Calculated properties

1. Xe (space group Im$\bar{3}$m): rVV10 energy relative to fcc 10.66 meV/atom
2. Kr (space group Im$\bar{3}$m): MACE-MPA-0+D3(BJ) (machine-learned potential) energy relative to fcc -2.31 meV/atom
3. bcc Ar (space group Im$\bar{3}$m): WC (remark: doubtful: it includes the strain energy of another functional's geometry) energy relative to fcc 2.02 meV/atom